First-principles data

MnPtNi₆ intermetallic (space group #123) by revPBE → total magnetic moment per atom 0.9 μ_B/atom
ordered AlSe₀.₇₅S₀.₂₅ (space group #156), keeping the Ga₄Se₃S lattice by rev-vdW-DF2 → calculated min. direct gap 1.720 eV
Sn₂OF₂ (space group #12) by rev-vdW-DF2 → calculated bandgap 2.4 eV
FeB-type TiSi (space group Pnma), +3% uniaxial strain along [100], other dimensions held by PET-MAD-S 1.6 (machine-learned potential) → energy relative to the unstrained structure 8.799 meV per atom, uniaxial stress (+ tensile, − compressive) 6.268 GPa